* amorphous SiO2 with 4.1 Si-CH3 per nm², one impact of a neutral 15 eV Ar atom, incident along the normal, on a line that passes 0.98 Å from H 1.2 Å above the top and 1.54 Å from H 1.4 Å above the top, slab at 0 K, depths below the host's highest atom, negative above it: r2SCAN molecular dynamics (remark: one trajectory, not a mean; a learned potential made the glass) instantaneous penetration depth of the projectile at 49.3 fs -0.85 angstrom, instantaneous penetration depth of the projectile at 70.7 fs -0.30 angstrom, instantaneous penetration depth of the projectile at 167.8 fs -0.20 angstrom, instantaneous penetration depth of the projectile at 251.4 fs -0.25 angstrom, instantaneous penetration depth of the projectile at 341.1 fs -0.10 angstrom, instantaneous penetration depth of the projectile at 503.1 fs 0.12 angstrom
* hydroxylated monoclinic HfO2(-111), with 2.3 terminal OH and 2.3 bridging OH per nm², after adding 3.1 HF per nm², one impact of a neutral 25 eV Ar atom, polar angle 0°, aim 0.1 Å from highest Hf, trajectory clearing F at 0.3 Å above the top by 0.69 Å and Hf at 1.6 Å below the top by 0.10 Å, T_slab = 0 K, depth origin at the host's highest atom, positive downward: r2SCAN molecular dynamics (remark: one trajectory, not a mean) instantaneous penetration depth of the projectile at 58.3 fs -0.13 angstrom, instantaneous penetration depth of the projectile at 96.4 fs -0.74 angstrom, instantaneous penetration depth of the projectile at 118.4 fs -1.31 angstrom, instantaneous penetration depth of the projectile at 140.4 fs -1.92 angstrom, instantaneous penetration depth of the projectile at 181.6 fs -3.06 angstrom
* rearranged amorphous Si₃N₄ with F and NH, one impact of a neutral 35 eV Ar atom, polar angle 0°, aim 0.1 Å from highest Si, trajectory clearing F at 0.6 Å above the top by 0.69 Å and Si at 0.8 Å below the top by 0.10 Å, T_slab = 0 K, depth origin at the host's highest atom, positive downward: r2SCAN molecular dynamics (remark: one trajectory, not a mean; a learned potential made the glass) instantaneous penetration depth of the projectile at 33.1 fs -0.70 angstrom, instantaneous penetration depth of the projectile at 48.8 fs -0.27 angstrom, instantaneous penetration depth of the projectile at 84.1 fs -0.64 angstrom, instantaneous penetration depth of the projectile at 99.6 fs -0.98 angstrom, instantaneous penetration depth of the projectile at 115.3 fs -1.36 angstrom, instantaneous penetration depth of the projectile at 145.9 fs -2.11 angstrom
* GaN(0001) with three Cl for every four top Ga atoms, one impact of a neutral 35 eV Ar atom, 0° incidence, aimed 0.1 Å from the midpoint of the widest opening between the uppermost atoms, line of flight 0.89 Å from a Ga atom lying 0.1 Å beneath the top and 0.96 Å from a N atom lying 0.7 Å beneath the top, T_slab = 0 K, depths below the topmost host atom (negative above): r2SCAN molecular dynamics (remark: one trajectory, not a mean) instantaneous penetration depth of the projectile at 1 fs -4.77 angstrom, instantaneous penetration depth of the projectile at 6 fs -4.12 angstrom, instantaneous penetration depth of the projectile at 11 fs -3.47 angstrom, instantaneous penetration depth of the projectile at 16.1 fs -2.83 angstrom, instantaneous penetration depth of the projectile at 21.5 fs -2.18 angstrom, instantaneous penetration depth of the projectile at 27 fs -1.53 angstrom
* (2×1)-reconstructed silicon (100) surface with one hydrogen atom bonded to each dimer atom, one impact of a neutral 50 eV Ar atom, perpendicular incidence, impact site 0.1 Å from the centre of the largest hollow among the top atoms, path missing Si (1.2 Å below the top) by 1.91 Å and Si (2.5 Å below the top) by 0.15 Å, slab temperature 0 K, depth origin at the host's highest atom, increasing downward: r2SCAN molecular dynamics (remark: the slab is thin for this impact; one trajectory, not a mean) instantaneous penetration depth of the projectile at 26.9 fs 1.12 angstrom, instantaneous penetration depth of the projectile at 29.2 fs 1.34 angstrom, instantaneous penetration depth of the projectile at 120.6 fs 2.81 angstrom, instantaneous penetration depth of the projectile at 246 fs 3.40 angstrom, instantaneous penetration depth of the projectile at 413.2 fs 3.71 angstrom, instantaneous penetration depth of the projectile at 538.6 fs 3.19 angstrom
* bare W(100), one impact of a neutral 25 eV He atom, incident along the normal, on a line that passes 1.16 Å from W at the top and 1.63 Å from W at the top, slab at 0 K, depths below the host's highest atom, negative above it: r2SCAN molecular dynamics (remark: one trajectory, not a mean) instantaneous penetration depth of the projectile at 12.8 fs 0.48 angstrom, instantaneous penetration depth of the projectile at 15.3 fs 1.11 angstrom, instantaneous penetration depth of the projectile at 36 fs 4.32 angstrom, instantaneous penetration depth of the projectile at 60.4 fs 4.23 angstrom, instantaneous penetration depth of the projectile at 124.9 fs 4.42 angstrom, instantaneous penetration depth of the projectile at 247.8 fs 3.25 angstrom
* substrate-free single-layer h-BN, one impact of a neutral 25 eV Ar atom, 0° incidence (along the surface normal), flight line 0.71 Å from B and 0.73 Å from N in the top plane, slab temperature 0 K, depth = distance below the highest host atom, negative if above: r2SCAN molecular dynamics (remark: one trajectory, not a mean) instantaneous penetration depth of the projectile at 81.5 fs -1.25 angstrom, instantaneous penetration depth of the projectile at 110.1 fs -1.81 angstrom
* initially bare TiN(100), after 11.2 exchanges per nm² of N for 2 O, one impact of a neutral 25 eV Ar atom, incident along the normal, aimed at a point 0.1 Å from the highest Ti atom, on a line that passes 0.10 Å from Ti at the top and 1.69 Å from O 0.4 Å above the top, slab at 0 K, depths below the host's highest atom, negative above it: r2SCAN molecular dynamics (remark: one trajectory, not a mean) instantaneous penetration depth of the projectile at 1.2 fs -4.26 angstrom, instantaneous penetration depth of the projectile at 7.1 fs -3.61 angstrom, instantaneous penetration depth of the projectile at 13 fs -2.96 angstrom, instantaneous penetration depth of the projectile at 18.9 fs -2.32 angstrom, instantaneous penetration depth of the projectile at 26.2 fs -1.60 angstrom, instantaneous penetration depth of the projectile at 28.8 fs -1.42 angstrom
* pristine (100) facet of MgO, one impact of a neutral 35 eV Ar atom, incident along the normal, aimed at a point 0.1 Å from the middle of the widest gap between the top atoms, on a line that passes 1.40 Å from O at the top and 1.45 Å from Mg at the top, slab at 0 K, depths below the host's highest atom, negative above it: r2SCAN molecular dynamics (remark: one trajectory, not a mean) instantaneous penetration depth of the projectile at 1 fs -3.77 angstrom, instantaneous penetration depth of the projectile at 6 fs -3.12 angstrom, instantaneous penetration depth of the projectile at 11 fs -2.47 angstrom, instantaneous penetration depth of the projectile at 16 fs -1.82 angstrom, instantaneous penetration depth of the projectile at 21.4 fs -1.18 angstrom, instantaneous penetration depth of the projectile at 25.1 fs -0.80 angstrom
* bare α-Al2O3(0001), one impact of a neutral 25 eV Ar atom, incident along the normal, on a line that passes 0.74 Å from O 0.1 Å below the top and 1.36 Å from Al at the top, slab at 0 K, depths below the host's highest atom, negative above it: r2SCAN molecular dynamics (remark: one trajectory, not a mean) instantaneous penetration depth of the projectile at 1.2 fs -3.62 angstrom, instantaneous penetration depth of the projectile at 7.1 fs -2.97 angstrom, instantaneous penetration depth of the projectile at 13 fs -2.32 angstrom, instantaneous penetration depth of the projectile at 18.9 fs -1.68 angstrom, instantaneous penetration depth of the projectile at 26.5 fs -1.01 angstrom, instantaneous penetration depth of the projectile at 43.7 fs -0.52 angstrom
* pristine copper (100) surface, one impact of a neutral 50 eV Ar atom, normal incidence, impact parameters 0.95 and 1.75 Å to two top-layer Cu atoms, slab at 0 K, depth measured from the topmost host atom, positive inward: r2SCAN molecular dynamics (remark: one trajectory, not a mean) instantaneous penetration depth of the projectile at 0.8 fs -3.87 angstrom, instantaneous penetration depth of the projectile at 5 fs -3.22 angstrom, instantaneous penetration depth of the projectile at 9.2 fs -2.57 angstrom, instantaneous penetration depth of the projectile at 13.4 fs -1.92 angstrom, instantaneous penetration depth of the projectile at 17.7 fs -1.27 angstrom, instantaneous penetration depth of the projectile at 21.7 fs -0.78 angstrom
* bare Si0.5Ge0.5(100), with buckled dimers (p(2×2)), one impact of a neutral 15 eV Ar atom, incident along the normal, on a line that passes 0.80 Å from Ge at the top and 1.81 Å from Ge 1.5 Å below the top, slab at 0 K, depths below the host's highest atom, negative above it: r2SCAN molecular dynamics (remark: one trajectory, not a mean) instantaneous penetration depth of the projectile at 51.5 fs -0.88 angstrom, instantaneous penetration depth of the projectile at 64.9 fs -0.74 angstrom, instantaneous penetration depth of the projectile at 91.4 fs -0.54 angstrom, instantaneous penetration depth of the projectile at 123.9 fs -0.73 angstrom, instantaneous penetration depth of the projectile at 174.9 fs -2.25 angstrom, instantaneous penetration depth of the projectile at 204.9 fs -3.32 angstrom